formula & space group & system & functional & theoretical energy gap [eV] \\
\hline
trigonal Ca1 Cl6 Sb1 Tl1(11-20) slab & P312 & 14.0 Å thick film & HSEsol & 3.97 \\
In3 Pt1 Y4 & - & (110) slab, ~10 Å thick, indexed on the ordered crystal's axes, outermost Y replaced by Sc & HISS & 0.00 \\